We ran PET-OMAD-S (machine-learned potential) on SrSnS2 [R-3m] and found that its energy of formation is -1.29 eV/atom. When Ag2PuCl6 [C2/m] is calculated with PBEsol, the energy of formation is -1.19 eV/atom. When delafossite CuScO2 [R-3m] is calculated with SevenNet-l3i5 (machine-learned potential), the energy of formation is -2.38 eV/atom. We ran r²SCAN on Cu2GaAlS4 [I-4] and found that its energy of formation is -0.85 eV/atom. When Cd2Fe3Ge [R-3m] is calculated with PET-OMat-S (machine-learned potential), the energy of formation is 0.15 eV/atom. In the lab, CuS (P63/mmc) shows a formation enthalpy of -53.1 kJ/mol (298 K). We ran TM on CuS [F-43m] and found that its energy of formation is -0.11 eV/atom. When Mg2Zr2PdAuIn2 [P-4m2] is calculated with LDA (remark: doubtful: it includes the strain energy of another functional's geometry), the energy of formation is -0.44 eV/atom. We ran WC on Sc5Sb4Te [I4/m] and found that its energy of formation is -1.07 eV/atom. We ran HSE06 on PbHg3SeTe3 [Pmm2] and found that its energy of formation is -0.27 eV/atom. When BaMo2O4 [I4_1/amd] is calculated with r²SCAN, the energy of formation is -2.08 eV/atom. We ran mBEEF on Ag3TeSe4 [Imma] (remark: doubtful: it includes the strain energy of another functional's geometry) and found that its energy of formation is 0.01 eV/atom. When Mn4Fe2PbSi [P-4m2] is calculated with r²SCAN (remark: doubtful: it includes the strain energy of another functional's geometry), the energy of formation is 0.25 eV/atom. We ran r²SCAN+D3(BJ) on C6H22Cl4N2Sn [P-1] and found that its energy of formation is -0.41 eV/atom. We ran r²SCAN on CuBiO2 [Immm] and found that its energy of formation is -0.95 eV/atom. When CaPdAl6 [P4/mmm] is calculated with PET-OMAD-S (machine-learned potential), the energy of formation is -0.36 eV/atom. When Pd5ZnAl2 [Cmmm] is calculated with PBEsol, the energy of formation is -0.75 eV/atom. We ran r²SCAN on Ag2HgSiS2Se2 [Fmm2] and found that its energy of formation is -0.37 eV/atom. When CoNi3SiGe [P3m1] is calculated with PBEsol, the energy of formation is -0.43 eV/atom. When CoIrNi2Cu2 [C2/m] is calculated with rMS-RPBEl (remark: doubtful: it includes the strain energy of another functional's geometry), the energy of formation is 0.08 eV/atom. When LaCoRhPt3 [Imma] is calculated with PBEsol (remark: not the ground state), the energy of formation is -0.52 eV/atom. When HfLi4Zn [F-43m] is calculated with HSE06 (remark: doubtful: it includes the strain energy of another functional's geometry), the energy of formation is 0.26 eV/atom. We ran HSE06 on Ag3C [P6_322] (remark: doubtful: it includes the strain energy of another functional's geometry) and found that its energy of formation is 1.10 eV/atom. When C6H6AlIO2 [P-1] is calculated with LDA (remark: doubtful: it includes the strain energy of another functional's geometry), the energy of formation is -0.47 eV/atom. When CrSn3 [I4/mmm] is calculated with PBEsol, the energy of formation is 0.32 eV/atom.